Calculated properties

## V2Fe4Ni3Pt3 (I4/mmm)
DFT (r2SCAN) results
remark: doubtful: it includes the strain energy of another functional's geometry
energy of mixing from VFe2Pt3 and VFe2Ni3 in the P4/mmm structure: -18.95 meV/atom